First-principles data

crystal	symmetry	system	method	remark	maximum power factor S²σ with electrons as carriers [μW/(cm K²)]
ordered Ga0.5Al0.5Sb	#115	-	a model fitted to full electron-phonon transport (PBEsol, on bands fitted to HSE06's, with spin-orbit coupling)	-	53
BiMg2BaSb	#156	carriers: electrons	a model fitted to full electron-phonon transport (PBEsol, on bands fitted to HSE06's, with spin-orbit coupling)	-	21
AlLiC	#62	carriers: electrons	a model fitted to full electron-phonon transport (PBEsol, on bands fitted to HSE06's)	-	58
ordered In0.25Al0.75Sb	#215	-	a model fitted to full electron-phonon transport (PBEsol, on bands fitted to HSE06's, with spin-orbit coupling)	-	18
ScTeBr	#59	carriers: electrons	a model fitted to full electron-phonon transport (PBEsol, on bands fitted to HSE06's, with spin-orbit coupling)	-	4
ErTeI	#59	-	a model fitted to full electron-phonon transport (PBEsol, on bands fitted to HSE06's)	-	6
Sc4C3	#220	carriers: electrons	a model fitted to full electron-phonon transport (PBEsol, on bands fitted to HSE06's)	-	26
Cu2BaSe2	#139	-	a model fitted to full electron-phonon transport (PBEsol, on bands fitted to HSE06's)	not converged	6
cubic Hf3N4	#220	carriers: electrons	a model fitted to full electron-phonon transport (PBEsol, on bands fitted to HSE06's, with spin-orbit coupling)	-	21